Computed values

Crystal	Symmetry	Theory	Result
cubic Ir1 Nb6 Ru1	Pm-3	r2SCAN	colour CIELAB (L*) 85; colour CIELAB (a*) -3; colour CIELAB (b*) 2; colour CIELAB (C*) 3
monoclinic Ag5 Al2	C2/c	r2SCAN	unscreened plasma energy of free electrons 6.86 eV; least unscreened plasma energy over polarisations 6.53 eV; plasmonic quality −ε1/ε2 at 633 nm 1.1; sunlight absorbed by an opaque piece 24 %; daylight through a 10 nm film 33 %; width of hyperbolic range 0.00 eV
orthorhombic CH2N5Rb	Pnma	HSE06	calculated band gap 5.54 eV
tetragonal N1 Ni2 Ru1 Zn1	P4/mmm	r2SCAN	electrons per atom (filled shells, Ni 3d) 8.8; band centre from the Fermi level (filled shells, Ni 3d) -2.06 eV; electrons per atom (filled shells, Ru 4d) 7.3; band centre from the Fermi level (filled shells, Ru 4d) -2.98 eV; electrons per atom (filled shells, Zn 3d) 10; band centre from the Fermi level (filled shells, Zn 3d) -7.39 eV
tetragonal As4 Ir1 Ni3 Y2	P-4m2	r2SCAN	states at the Fermi level per eV per atom of its element (Y 4d) 0.36; states at the Fermi level per eV per atom of its element (Ni 3d) 0.51; states at the Fermi level per eV per atom of its element (Ir 5d) 0.82; states at the Fermi level per eV per atom of its element (As 4s) 0.029; states at the Fermi level per eV per atom of its element (As 4p) 0.21
CaC4O4	I41/amd	r2SCAN	elastic constant (C11) 124 GPa; elastic constant (C12) 15.5 GPa; elastic constant (C13) 39.1 GPa; elastic constant (C33) 204 GPa; elastic constant (C44) 7.3 GPa; elastic constant (C66) 4.8 GPa
tetragonal Bi2 Pd4 Sb2 Zr3	I-42m	r2SCAN	electron density of states mass 1.1 m_e; effective density of conduction states at 300 K 2.7e+19 per cm³; distance to the next conduction band 0.00 eV; hole mass 0.76 m_e; hole density of states mass 2.4 m_e; effective density of valence states at 300 K 9.1e+19 per cm³
rhombohedral Co1 Mn3 Si4	R3	r2SCAN	site moments (Mn) 2.10 μB; site moments (Co) 0.48 μB
Ba2NpTiO6	Fm-3m	r²SCAN+U	mean Bader basin volume (Ba) 22.7 Å³; mean Bader basin volume (Np) 15.5 Å³; mean Bader basin volume (Ti) 6.8 Å³; mean Bader basin volume (O) 13.5 Å³
trigonal Cl6 Cs1 Na1 Sb1	P312	r²SCAN+rVV10	electron mass (in the ab plane) 34 m_e
Au3In	I4/mmm	r2SCAN	resistivity times mean free path along worst axis 11.0 ×10⁻¹⁶ Ω m²
orthorhombic Al3 Ba1 Cu2	Cmcm	r2SCAN	permittivity at 633 nm (ε1) 2.3; permittivity at 633 nm (ε2) 26
orthorhombic Fe1 Mg14 Ni1 O16	Pmmm	r²SCAN+U	shear modulus 126 GPa; Young's modulus 304 GPa; Poisson ratio 0.20; density 3.95 g/cm³; hydrostatic bulk modulus 170 GPa; universal anisotropy index 0.08
Hg2GeSiP4	I-4	HSE06	calculated band gap 1.42 eV
monoclinic Ce1 Cu3 Rb2 Te5	C2/m	r²SCAN+rVV10	sizes of spin moments (with spin-orbit coupling, Ce) 0.88 μB; net spin moment (with spin-orbit coupling) 0.73 μB per formula unit
triclinic Br6 H1 U1	P-1	r²SCAN+rVV10	mean Bader charge (U) 2.25 e; mean Bader charge (H) 0.29 e; mean Bader charge (Br) -0.42 e